VRaRbS4 (space group P21/m)
functional: r2SCAN+rVV10 shifted to the HSE06 gap
refractive index n (λ → ∞): 2.27
ε_∞: 5.14
refractive index at a wavelength of 589 nm: 2.48
optical anisotropy Δn in the long-wavelength limit: 0.105
589 nm birefringence: 0.166
threshold energy for direct absorption of 1 per micrometer: 2.71 eV

AlCsSi3O8 (space group P-1)
functional: r2SCAN shifted to the HSE06 gap
refractive index n (λ → ∞): 1.54
ε_∞: 2.37
refractive index at a wavelength of 589 nm: 1.55
optical anisotropy Δn in the long-wavelength limit: 0.006
589 nm birefringence: 0.006
Abbe number V_d: 82

RhCoNaF6 (space group P312)
functional: r2SCAN+U shifted to the HSE06 gap
refractive index n (λ → ∞): 1.57
ε_∞: 2.47
refractive index at a wavelength of 589 nm: 1.59
optical anisotropy Δn in the long-wavelength limit: 0.067
589 nm birefringence: 0.073
Abbe number V_d: 45

LaH3 (space group Fm-3m)
functional: r2SCAN shifted to the HSE06 gap
refractive index n (λ → ∞): 3.04
ε_∞: 9.22
refractive index at a wavelength of 589 nm: 3.26
threshold energy for direct absorption of 1 per micrometer: 0.77 eV
theoretical excess of the optical onset over the energy gap: 0.51 eV
threshold energy for direct absorption of 10 per micrometer: 1.96 eV

NbCoBa4O8 (space group Cmmm)
functional: r2SCAN+U shifted to the HSE06 gap
refractive index n (λ → ∞): 2.08
ε_∞: 4.32
refractive index at a wavelength of 589 nm: 2.15
optical anisotropy Δn in the long-wavelength limit: 0.113
589 nm birefringence: 0.151
Abbe number V_d: 19

SrSiN2 (space group Cmce)
functional: r2SCAN shifted to the HSE06 gap
refractive index n (λ → ∞): 2.07
ε_∞: 4.28
refractive index at a wavelength of 589 nm: 2.12
optical anisotropy Δn in the long-wavelength limit: 0.015
589 nm birefringence: 0.014
Abbe number V_d: 31

Al2BaSi3O4N4 (space group Cmc21)
functional: r2SCAN shifted to the HSE06 gap
refractive index n (λ → ∞): 1.77
ε_∞: 3.12
refractive index at a wavelength of 589 nm: 1.79
optical anisotropy Δn in the long-wavelength limit: 0.034
589 nm birefringence: 0.035
Abbe number V_d: 52

Zr3LiK3S8 (space group R-3m)
functional: r2SCAN shifted to the HSE06 gap
refractive index n (λ → ∞): 2.45
ε_∞: 6.00
refractive index at a wavelength of 589 nm: 2.78
optical anisotropy Δn in the long-wavelength limit: 0.290
589 nm birefringence: 0.524
threshold energy for direct absorption of 1 per micrometer: 1.91 eV